The (110) surface of inverse Heusler Cr$_2$CoAl (film 8.1 angstroms in thickness) was studied in DFT-PBE (remark: doubtful), where its surface energy equals 2.5 J/m2.

In (indium metal) in P6$_3$/mmc, No. 194 was studied in DFT-PBEsol (remark: doubtful), where its density of states within about 0.2 eV of the Fermi level equals 0.456 states/eV per atom and its mean Fermi velocity equals 10.38 10⁵ m/s.

Ga4SbAs3 in P-43m was studied in DFT-PBEsol, where its shear modulus (Hill average) equals 37.21 GPa, its Young's modulus (Hill average) equals 93.60 GPa, its energy of mixing from GaSb and GaAs in the F-43m structure equals 22.51 meV/atom, its Poisson's ratio (Hill average) equals 0.258, its Vickers hardness (empirical estimate) equals 5.618 GPa and its longitudinal speed of sound in a polycrystal equals 4.628 km/s.

Zn5S4Te in I-4m2 was studied in Stillinger-Weber (force field), where its volume equals 22 Å³/atom.

A molybdenum dopant on an indium site (Mo$_{\mathrm{In}}$) in corundum-type diindium trioxide (1 of 12 replaced) was studied in DFT-PBE (remark: doubtful: the moment doesn't fit the electron count, so bands are partly filled on this k-mesh), where its net spin moment of the cell equals 2.454 μB and its largest spin moment on one atom equals 1.992 μB.

Within vdW-DF, the (001) surface of FeSi-type PtGa (film 7.5 angstroms in thickness) is found to have a work function of 4.6 eV.

NaLiH$_2$ in P4/mmm, No. 123 was studied in r2SCAN+D4, where its bulk modulus equals 29 GPa.

A neutral Se-on-Te antisite in a sheet of InGaSeTe (36-atom cell) was studied in BLYP (remark: doubtful), where its ionization energy equals 4.8 eV.

A phosphorus dopant on a sulfur site (P$_{\mathrm{S}}$) in pyrite-type nickel disulphide (1 of 16 replaced) was studied in DFT (LDA) (remark: doubtful: it includes the strain energy of another functional's geometry), where its substitution energy equals 0.0 eV.

The (001) surface of ZnAl$_2$ in Immm, No. 71 (film 16.9 angstroms in thickness) was studied in DFT (LDA), where its density of states within about 0.2 eV of the Fermi level equals 0.366 states/eV per atom.

Within DFT-PBE, the (11-20) surface of WC-type tantalum(IV) carbide (film 7.6 angstroms in thickness) is found to have a work function of 4.0 eV. Experiment gives TaC (Fm-3m) a work function of 3.7 eV (in vacuum, approximate).

HfSnS$_2$Se$_2$ in Pm, No. 6 was studied in rev-vdW-DF2, where its computed band gap equals 0.0 eV.

Within DFT (LDA), a 2D sheet of Ge$_2$S$_2$TeSe is found to have a density of states within about 0.4 eV of the Fermi level of 0.318 states/eV per atom.

B2 AgCd was studied in DFT (LDA), where its density of states within about 0.4 eV of the Fermi level equals 0.282 states/eV per atom.

Within AM05, the (101) surface of SrCo$_2$As$_2$ in I4/mmm, No. 139 (film 7.5 angstroms in thickness) is found to have a computed band gap of 0.0 eV.

The (11-20) surface of Co$_2$Pd in P-3m1, No. 164 (film 6.4 angstroms in thickness) was studied in DFT (LDA), where its mean distance to the nearest neighbour equals 2.362 Å, its distance between the film's outermost nuclei equals 5.359 Å and its shortest distance between two atoms equals 2.273 Å.